Formula; Case; Theory; Minimum Cl-Ge-N angle [deg]; Largest Cl–Ge–N bond angle [deg]; Angle N-Ge-N [deg]
gaseous GeCl3(Me-amd)⁺; doublet, cation of: trichloro(N,N'-dimethylacetamidinato)germane; ωB97X-D3(BJ); 83; 157; 55